Formula	Symmetry	Case	Method	Remark	Result
In6GaSb7	No. 146	-	WC	doubtful: it includes the strain energy of another functional's geometry	enthalpy of formation -0.1 eV atom⁻¹
PbTiAs2O8	No. 12	+4.5% biaxial strain in the (010) plane	HSE06	-	mean atomic volume 15 Å3/atom
Ag2MnTeO6	R3	-	LAK	doubtful	directional harmonic mean hole mass ⟨1/mh*⟩⁻¹ 2.103 m0
Rb3RhH6	No. 225	at 3 GPa	PBEsol	-	theoretical band gap Eg 3.2 eV
La2Pt2Ag	No. 65	-	PBEsol	-	DOS near EF (about ±0.2 eV) 0.660 states/eV per atom
Cd2PbS3	No. 164	on the lattice of Mg2PbS3	r²SCAN	-	average nearest-neighbor distance 2.700 Å; average Cd-site bond length (6 nearest neighbors) 2.672 Å
LiAg2TaSe4	No. 111	-	r²SCAN	-	second-order elastic constant C33 28.21 GPa; second-order elastic constant C44 3.94 GPa; Poisson's ratio from the Hill-averaged bulk and shear moduli 0.290
TaNbW6	No. 123	-	PET-MAD-S 1.6 (machine-learned potential)	-	mean atomic volume 16 Å3/atom